Formula	Case	Functional	Remark	Electric quadrupole coupling constant C_Q of the ²H nucleus [MHz]	Quadrupolar asymmetry
non-crystalline In-Ga oxide of metal composition In:Ga = 1:5	H atom (of a hydroxyl; nearest O at 0.986 and 1.80 Å; its O has Ga at 1.91 Å (which has 5 O), Ga at 1.96 Å (5 O)) at interstitial H (charge -1; as a hydroxyl; nearest metals Ga at 2.4 Å, Ga at 2.5 Å, Ga at 2.5 Å, Ga at 2.7 Å and Ga at 2.8 Å)	HSE06 on r²SCAN geometries	such values missed their lab check, which had only other elements; a learned potential made the glass; metals trap two of the electrons, and in HSE06 such forms are almost never as stable as charge +1	0.225	0.07
amorphous oxide with a metal composition of In:Ga:Zn = 2:1:3	H atom (of a hydroxyl; nearest O at 0.985 and 1.61 Å; its O has Zn at 2.05 Å (which has 5 O), Zn at 2.06 Å (5 O), In at 2.21 Å (6 O)) at interstitial H (charge -1; as a hydroxyl; nearest metals In at 2.3 Å, In at 2.5 Å, Zn at 2.5 Å, Zn at 2.6 Å and Zn at 2.7 Å)	HSE06 on r²SCAN geometries	such values missed their lab check, which had only other elements; a learned potential made the glass; metals trap two of the electrons, and in HSE06 such forms are almost never as stable as charge +1	0.216	0.06
amorphous oxide with a metal composition of In:Ga:Zn = 3:2:1	H atom (neighbours In at 1.94 Å (which has 5 O), In at 2.23 Å (5 O), In at 2.24 Å (5 O); nearest O at 2.61 and 2.65 Å) at an O vacancy holding two H (charge +2; as one H on metal and a hydroxyl; the missing O was bonded to 3 In and 1 Ga; nearest metals In at 2.1 Å, In at 2.2 Å, Ga at 2.4 Å, In at 2.4 Å and Ga at 3.7 Å)	LAK on r²SCAN geometries	such values missed their lab check, which had only other elements; a learned potential made the glass	0.021	0.50
amorphous-phase InGaZnO₄	H atom (neighbours Ga at 1.62 Å (which has 2 O), Zn at 1.75 Å (4 O); nearest O at 2.21 and 2.47 Å) at an O vacancy with one H 2.6 Å away (charge -1; as H on metal; the missing O was bonded to 1 In, 1 Ga and 1 Zn; the metals nearest to the vacant site are In at 1.5 Å, Ga at 1.6 Å, Ga at 2.6 Å, Ga at 3.5 Å and Ga at 3.6 Å)	HSE06 on r²SCAN geometries	such values missed their lab check, which had only other elements; a learned potential made the glass; the structure isn't a minimum in HSE06; metals trap two of the electrons, and in HSE06 such forms are almost never as stable as charge +1	0.080	0.35
amorphous oxide with a metal composition of In:Ga:Zn = 2:1:2	H atom (neighbours In at 1.85 Å (which has 4 O), In at 2.00 Å (5 O); nearest O at 2.48 and 2.65 Å) at an O vacancy holding two H (charge 0; as two H on metals; the missing O was bonded to 1 In, 1 Ga and 1 Zn; nearest metals Ga at 1.7 Å, Zn at 2.1 Å, In at 2.2 Å, Zn at 3.4 Å and Ga at 3.5 Å)	HSE06 on r²SCAN geometries	such values missed their lab check, which had only other elements; a learned potential made the glass	0.062	0.13
amorphous In-Ga oxide (In:Ga = 2:1)	H atom (neighbours Ga at 1.57 Å (which has 3 O), In at 2.03 Å (4 O); nearest O at 2.59 and 2.65 Å) at an O vacancy holding one H (charge -1; as H on metal; the missing O was bonded to 1 In and 2 Ga; nearest metals In at 1.7 Å, Ga at 1.9 Å, Ga at 2.4 Å, In at 3.2 Å and Ga at 3.4 Å)	LAK on r²SCAN geometries	such values missed their lab check, which had only other elements; a learned potential made the glass; it may ionize in a larger cell; metals trap two of the electrons, and in HSE06 such forms are almost never as stable as charge +1	0.094	0.09
non-crystalline Ga-Zn oxide of metal composition Ga:Zn = 5:1	H atom (neighbours Ga at 1.55 Å (which has 3 O); nearest O at 2.48 and 2.59 Å) at an O vacancy holding one H (charge +1; as H on metal; the missing O was bonded to 3 Ga; nearest metals Ga at 1.6 Å, Ga at 2.0 Å, Ga at 3.0 Å, Ga at 3.1 Å and Zn at 3.3 Å)	HSE06 on r²SCAN geometries	such values missed their lab check, which had only other elements; a learned potential made the glass; includes a lasting rearrangement of the glass	0.075	0.18
non-crystalline In-Zn oxide of metal composition In:Zn = 1:5	H atom (neighbours Zn at 1.71 Å (which has 3 O), Zn at 1.74 Å (3 O), Zn at 1.75 Å (3 O); nearest O at 2.47 and 2.60 Å) at interstitial H (charge -1; as H on metal; nearest metals Zn at 1.7 Å, Zn at 1.7 Å, Zn at 1.7 Å, Zn at 3.3 Å and Zn at 3.4 Å)	DFT-r2SCAN	such values missed their lab check, which had only other elements; a learned potential made the glass; usually not the lowest form at this charge	-0.054	0.82